Crystal  Space group  Case  Method  Remark  Result
pseudomorphic Al0.25Ga0.75N on GaN(0001)  -  N atom (bonded to 4 Ga at 1.94 to 1.96 Å; 3.2 Å from the defect's centre; 6.1 Å into the GaN from the interface at the N face (000-1) of GaN) at an N vacancy (charge 0; spin moment 1 μB; 6.2 Å into the GaN from the interface at the N face (000-1) of GaN) in a stack  PBEsol ΔSCF on HSE06 geometries  atoms' shifts narrowly missed their lab check; one small model of the interface; the alloy is an ordered stand-in; the mean of any spin-split line  N 1s core-level shift relative to the same atom in the defect-free structure -0.13 eV
Si3N4 on Si(111)  -  N atom (bonded to 3 Si at 1.74 to 1.82 Å; 3.4 Å from the defect's centre; 0.7 Å into the amorphous Si3N4 from the interface) at an N vacancy (charge -1; 1.2 Å into the amorphous Si3N4 from the interface) in a stack  r2SCAN ΔSCF on HSE06 geometries  atoms' shifts narrowly missed their lab check; one small model of the interface  N 1s binding energy shift relative to the average inside the defect-free amorphous Si₃N₄ -1.01 eV
bare (101) surface of anatase TiO₂  -  N atom (in C2H6N; bonded to 2 C, and to Ti of the surface) of the adsorbed product of the step Ta(NMe2)5 → Ta(NMe2)4* + NMe2*, at a coverage of 0.86/nm²  PBEsol ΔSCF on r2SCAN+rVV10 geometries  not checked against measurements; the product may have lower forms  N 1s BE shift, ref. N bonded to 2 C and Ta in gaseous Ta(NMe2)5, averaged over 5 such atoms 0.11 eV
OH-terminated amorphous InGaZnO₄ (6.9 OH nm⁻²)  -  N atom (in C6H19N3OTa; bonded to 2 C and Ta; one of 2 alike) of the adsorbed product of the step O-Ta(NMe2)4* + H2O → O-Ta(NMe2)3(OH)* + HNMe2 (earlier: Ta(NMe2)5 binds at O-H and loses NMe2 as HNMe2), at a coverage of 0.86/nm²  PBEsol ΔSCF on r2SCAN+rVV10 geometries  not checked against measurements; one small patch, and a learned potential made the glass; the surface is metastable, as it has a lower form; the product may have lower forms  N 1s BE shift, ref. N bonded to 2 C and Ta in gaseous Ta(NMe2)5, averaged over 5 such atoms -0.25 eV
ZrHfO₄  Pc  N–Y defect pair (N_O–Y_Zr), polar orthorhombic phase, Hf and Zr in alternate (001) planes, charge 0, on the O site with 2 Hf at 2.04 to 2.13 Å and 1 Zr at 2.17 Å, atom: N with 1 O at 1.55 Å, 2 Hf at 2.13 to 2.14 Å, 1 Y at 2.41 Å and 1 Zr at 2.83 Å, part of the defect  r2SCAN ΔSCF  such values missed their lab check  N 1s core-level binding energy shift relative to substitutional N on the O site in charge state -1 2.38 eV; initial-state contribution to the N 1s core-level shift relative to substitutional N on the O site in charge state -1 2.05 eV; final-state component of the N 1s CLS (vs. N_O with q = -1) 0.33 eV
Ru(0001) with a quarter monolayer of atomic oxygen adsorbed at hcp hollows in a (2×2) arrangement  -  N atom (bonded to 2 C and Mo, and to Ru of the surface; one of 2 alike) of intact adsorbed Mo(NtBu)2(NMe2)2, at a coverage of 0.57/nm²  r2SCAN ΔSCF on r2SCAN+rVV10 geometries  not checked against measurements  core-level N 1s binding-energy shift (relative to N bonded to 2 C and Mo in gaseous Mo(NtBu)2(NMe2)2, after adding the adsorbate-free surface's work function) 0.10 eV; initial-state part of the N 1s shift (relative to N bonded to 2 C and Mo in gaseous Mo(NtBu)2(NMe2)2, after adding the adsorbate-free surface's work function) 2.36 eV; final-state (screening) part of the N 1s shift (relative to N bonded to 2 C and Mo in gaseous Mo(NtBu)2(NMe2)2, after adding the adsorbate-free surface's work function) -2.26 eV
adsorbate-free (111) surface of CoSi₂ with Si/Co/Si as its top three atomic layers  -  N atom (bonded to 2 C and Al) of intact adsorbed Al(NMe2)3, at a coverage of 0.91/nm²  RPBE ΔSCF on r2SCAN+rVV10 geometries  not checked against measurements; the hole is probably overscreened in this small cell  core-level N 1s binding-energy shift (relative to N bonded to 2 C and Al in gaseous Al(NMe2)3, after adding the adsorbate-free surface's work function) -0.62 eV
beta-Si₃N₄  -  Hf–vacancy defect pair (Hf_Si–V_N), charge -1, on the N site with 3 Si at 1.73 Å, atom: N with 2 Si at 1.68 to 1.69 Å and 1 Hf at 2.05 Å, 2.1 Å from the defect  HSE06 ΔSCF on r2SCAN geometries  such values missed their lab check  N 1s core-level shift relative to the same site in the perfect crystal -1.50 eV; N 1s core-level shift with respect to the site-averaged pristine bulk value -1.40 eV
Al₂SiO₅ on (0001) GaN  -  N atom (bonded to 3 Ga at 1.85 to 1.86 Å; 0.0 Å from the defect's centre; 1.1 Å into the GaN from the interface at the N face (000-1) of GaN) at an N dangling bond (backed by three Ga) (charge -1; 1.1 Å into the GaN from the interface at the N face (000-1) of GaN) in a stack  PBEsol ΔSCF on HSE06 geometries  atoms' shifts narrowly missed their lab check; one small model of the interface  N 1s core-level shift relative to the same atom in the defect-free structure -2.43 eV; N 1s initial-state shift referenced to the same atom without the defect -1.94 eV; contribution of final-state screening to the nitrogen 1s XPS shift compared with the same atom without the defect -0.49 eV
HfO₂ on (0001) GaN  -  N atom (bonded to 4 Ga at 1.88 to 2.04 Å; 1.9 Å from the defect's centre; 1.5 Å into the GaN from the interface at the Ga face (0001) of GaN) at a Ga dangling bond (backed by three N) (charge +1; 1.2 Å into the GaN from the interface at the Ga face (0001) of GaN) in a stack  HSE06 ΔSCF  atoms' shifts narrowly missed their lab check; one small model of the interface  N 1s core-level shift relative to the same atom in the defect-free structure 0.79 eV
α-cristobalite SiO₂(101) surface with 2.4 OSi(CH3)3 and 2.4 OH groups per nm²  -  N atom (in a molecule with no bond to the surface; bonded to 2 C; accepting an H bond from O) of intact adsorbed imidazole, at a coverage of 0.61/nm²  PBEsol ΔSCF on r2SCAN+rVV10 geometries  not checked against measurements; one of several forms of this termination  core-level N 1s binding-energy shift (relative to N bonded to 2 C in gaseous imidazole) -0.45 eV
bare, unpassivated (0001) surface of the α polymorph of Al₂O₃  -  N atom (bonded to 2 C and Zr, and to Al of the surface; one of 2 alike) of intact adsorbed ZrCp(NMe2)3, at a coverage of 0.73/nm²  r2SCAN ΔSCF on r2SCAN+rVV10 geometries  not checked against measurements; partly dissociated, with a bond stretched by over 18%; at best metastable, as a reacted form is lower  shift in N 1s binding energy from N bonded to 2 C and Zr in gas-phase ZrCp(NMe2)3 (mean over 3 atoms) 0.48 eV; initial-state part of the N 1s shift (relative to N bonded to 2 C and Zr in gaseous ZrCp(NMe2)3, a mean over 3 such atoms) 1.09 eV; final-state (screening) part of the N 1s shift (relative to N bonded to 2 C and Zr in gaseous ZrCp(NMe2)3, a mean over 3 such atoms) -0.61 eV
fluorinated m-HfO₂(001) with 7.6 bridging F/nm²  -  N atom (bonded to 2 C and Si, and to Hf of the surface) of intact adsorbed SiMe2(NMe2)2, at a coverage of 0.95/nm²  PBEsol ΔSCF on r2SCAN+rVV10 geometries  not checked against measurements; one of several forms of this termination; the surface is metastable, as it has a lower form  N 1s binding energy shift relative to N bonded to 2 C and one Si in gas-phase SiMe2(NMe2)2 0.90 eV
bare Cu(111)  -  N atom (bonded to H and 2 C, and to Cu of the surface) of intact adsorbed HNEtMe, coverage 1.14 per nm²  r2SCAN ΔSCF on r2SCAN+rVV10 geometries  not checked against measurements  core-level N 1s binding-energy shift (relative to N bonded to H and 2 C in gaseous HNEtMe, after adding the adsorbate-free surface's work function) -0.13 eV; initial-state part of the N 1s shift (relative to N bonded to H and 2 C in gaseous HNEtMe, after adding the adsorbate-free surface's work function) 2.67 eV; final-state (screening) part of the N 1s shift (relative to N bonded to H and 2 C in gaseous HNEtMe, after adding the adsorbate-free surface's work function) -2.80 eV
Si(110), with one H on each top Si atom  -  N atom (in N2, which has no bond to the surface; bonded to N; one of 2 alike) of reacted N2O (split into N2 (with no bond to the surface) and O (on Si)), coverage 0.80 per nm²  PBEsol ΔSCF on r2SCAN+rVV10 geometries  not checked against measurements; other products may be lower; less sure, as electrons probably drifted into a level that the hole pulls down; a charge-transfer final state, so the main line may lie higher  N 1s core-level shift with respect to N bound to another N in gaseous N₂O -2.55 eV
wurtzite GaN  P63mc  In on Ga's site next to Li on Ga's site, charge -2, atom: N with 2 Ga at 1.87 Å, 1 Li at 2.00 Å and 1 In at 2.06 Å, 2.0 Å from the defect  r2SCAN ΔSCF  such values missed their lab check  N 1s core-level binding energy shift from the defect-free crystal -1.91 eV; initial-state N 1s binding-energy shift with respect to the pristine crystal -1.91 eV; final-state relaxation contribution to the N 1s BE shift from the perfect-lattice value 0.00 eV
Si₃N₄/Al₀.₂₅Ga₀.₇₅N stack with interfaces on the polar Al₀.₂₅Ga₀.₇₅N faces  -  N atom (bonded to 2 Si at 1.72 Å and 1 Ga at 1.90 Å; 2.8 Å from the defect's centre; 1.2 Å into the amorphous Si3N4 from the interface at the metal face (0001) of Al0.25Ga0.75N) at an N dangling bond (backed by two Si and one Ga) (charge 0; spin moment 1 μB; 1.3 Å into the amorphous Si3N4 from the interface at the metal face (0001) of Al0.25Ga0.75N) in a stack  HSE06 ΔSCF  atoms' shifts narrowly missed their lab check; one small model of the interface; the mean of any spin-split line; the carrier is trapped on other atoms nearby; includes this model's interface dipole  N 1s XPS peak shift towards higher binding energy from the mean peak position inside defect-free Al₀.₂₅Ga₀.₇₅N -0.51 eV
bare Ir(111)  -  N atom (in C2H6N; bonded to 2 C, and to Ir of the surface) of reacted ZrCp(NMe2)3 (split into C9H17N2Zr (on Ir) and C2H6N (on Ir)), coverage 0.98 per nm²  r2SCAN ΔSCF on r2SCAN+rVV10 geometries  not checked against measurements; other products may be lower  core-level N 1s binding-energy shift (relative to N bonded to 2 C and Zr in gaseous ZrCp(NMe2)3, a mean over 3 such atoms, after adding the adsorbate-free surface's work function) 0.29 eV; initial-state part of the N 1s shift (relative to N bonded to 2 C and Zr in gaseous ZrCp(NMe2)3, a mean over 3 such atoms, after adding the adsorbate-free surface's work function) 3.23 eV; final-state (screening) part of the N 1s shift (relative to N bonded to 2 C and Zr in gaseous ZrCp(NMe2)3, a mean over 3 such atoms, after adding the adsorbate-free surface's work function) -2.94 eV
pristine (010) facet of Pnma NiSi (smallest lattice constant b)  -  N atom (bonded to 2 C and Hf) of intact adsorbed HfCp(NMe2)3, at a coverage of 0.44/nm²  r2SCAN ΔSCF on r2SCAN+rVV10 geometries  not checked against measurements; the thin slab distorts; the surface is metastable, as it has a lower form  core-level N 1s binding-energy shift (relative to N bonded to 2 C and Hf in gaseous HfCp(NMe2)3, a mean over 3 such atoms, after adding the adsorbate-free surface's work function) -0.03 eV; initial-state part of the N 1s shift (relative to N bonded to 2 C and Hf in gaseous HfCp(NMe2)3, a mean over 3 such atoms, after adding the adsorbate-free surface's work function) 1.91 eV; final-state (screening) part of the N 1s shift (relative to N bonded to 2 C and Hf in gaseous HfCp(NMe2)3, a mean over 3 such atoms, after adding the adsorbate-free surface's work function) -1.94 eV
clean (100) surface of TiN  -  N atom (bonded to 2 C and Sn, and to Ti of the surface) of intact adsorbed Sn(NMe2)4, at a coverage of 0.86/nm²  r2SCAN ΔSCF on r2SCAN+rVV10 geometries  not checked against measurements; at best metastable, as a reacted form is lower  Fermi-referenced nitrogen 1s binding energy plus the adsorbate-free surface's work function, minus the 1s binding energy of nitrogen bonded to 2 C and Sn in gaseous Sn(NMe2)4 -0.95 eV; initial-state ΔBE of N 1s (reference: N bonded to 2 C and Sn in Sn(NMe2)4 vapor, work function of the adsorbate-free surface added) 1.43 eV; final-state (screening) part of the N 1s shift (relative to N bonded to 2 C and Sn in gaseous Sn(NMe2)4, after adding the adsorbate-free surface's work function) -2.38 eV
hydroxylated (0001) slab of wurtzite ZnO (bridging OH: 5.6 nm⁻²)  -  N atom (in C2H7InNO; bonded to 2 C and In, and to Zn of the surface) of the adsorbed product of the step O-In(NMe2)2* + H2O → O-In(NMe2)(OH)* + HNMe2 (earlier: In(NMe2)3 monomer binds at O-H and loses NMe2 as HNMe2), at a coverage of 0.92/nm²  r2SCAN ΔSCF on r2SCAN+rVV10 geometries  not checked against measurements; the slab has an unscreened polarization field; the product may have lower forms  core-level N 1s binding-energy shift (relative to N bonded to 2 C and In in gaseous In(NMe2)3) -1.62 eV; initial-state part of the N 1s shift (relative to N bonded to 2 C and In in gaseous In(NMe2)3) -0.60 eV; final-state (screening) part of the N 1s shift (relative to N bonded to 2 C and In in gaseous In(NMe2)3) -1.02 eV
AlN(101̄0) surface with every topmost Al capped by one NH₂ and every topmost N by one H  -  N atom (in H7N3Ta; bonded to 3 H and Ta) of the adsorbed product of the step N-H* + N-Ta(NH2)4* → (N)2Ta(NH2)3* + NH3 (earlier: TaCl5 binds at N-H and loses Cl as HCl, then NH3 replaces the grafted group's Cl with NH2, releasing HCl (four times)), at a coverage of 1.08/nm²  PBEsol ΔSCF on r2SCAN+rVV10 geometries  not checked against measurements; one NH2 had gained or lost an atom beforehand, which the equation doesn't show; the product may have lower forms  N 1s core-level shift with respect to N bound to 3 H atoms in gaseous NH₃ -0.23 eV
uncovered (100) face of Si₀.₅Ge₀.₅, reconstructed into asymmetric dimers with primitive (2×2) periodicity  -  N atom (bonded to H and 2 C, and to Si of the surface) of intact adsorbed HNMe2, at a coverage of 0.82/nm²  PBEsol ΔSCF on r2SCAN+rVV10 geometries  not checked against measurements; one random arrangement of the alloy  N 1s core-level binding energy shift relative to N bonded to H and 2 C in HNMe2 vapor 1.16 eV
(001)Si/Si₄O₅N₂ structure  -  N atom (bonded to 3 Si at 1.70 to 1.72 Å; 4.7 Å from the defect's centre; 3.7 Å into the amorphous Si4O5N2 from the other interface) at interstitial H (charge -1; 4.2 Å into the amorphous Si4O5N2 from the interface) in a stack  r2SCAN ΔSCF on HSE06 geometries  atoms' shifts narrowly missed their lab check; one small model of the interface  N 1s core-level shift relative to the same atom in the defect-free structure -0.35 eV
clean Pt(111) surface  -  N atom (bonded to 2 C and Hf, and to Pt of the surface; one of 3 alike) of intact adsorbed HfCp(NMe2)3, at a coverage of 0.94/nm²  r2SCAN ΔSCF on r2SCAN+rVV10 geometries  not checked against measurements  core-level N 1s binding-energy shift (relative to N bonded to 2 C and Hf in gaseous HfCp(NMe2)3, a mean over 3 such atoms, after adding the adsorbate-free surface's work function) 1.67 eV; initial-state part of the N 1s shift (relative to N bonded to 2 C and Hf in gaseous HfCp(NMe2)3, a mean over 3 such atoms, after adding the adsorbate-free surface's work function) 4.20 eV; final-state (screening) part of the N 1s shift (relative to N bonded to 2 C and Hf in gaseous HfCp(NMe2)3, a mean over 3 such atoms, after adding the adsorbate-free surface's work function) -2.53 eV
amorphous Ta2O5 with 4.7 OH per nm²  -  N atom (in C7H12NOZr; bonded to 2 C and Zr) of the adsorbed product of the step O-Zr(C5H5)(NMe2)2* + H2O → O-Zr(C5H5)(NMe2)(OH)* + HNMe2 (earlier: ZrCp(NMe2)3 binds at O-H and loses NMe2 as HNMe2), coverage 0.79 per nm²  PBEsol ΔSCF on r2SCAN+rVV10 geometries  not checked against measurements; one small patch, and a learned potential made the glass; the surface is metastable, as it has a lower form; the product may have lower forms  shift in N 1s binding energy from N bonded to 2 C and Zr in gas-phase ZrCp(NMe2)3 (mean over 3 atoms) -0.21 eV